Simulation summary

compound	symmetry	case	measured	method	theoretical band gap [eV]
TiMg	#129	-	-	HSE	0.00
Hf2ZrN	Immm	-	-	TM	0.00
Mg$_2$SiO$_4$	#36	pressurized to 20 GPa	Mg2SiO4 (forsterite, Pnma) at ambient pressure: band gap 7.8 eV	PBE0	8.57
CuC$_2$N$_3$	#63	-	-	RS-DDH	3.87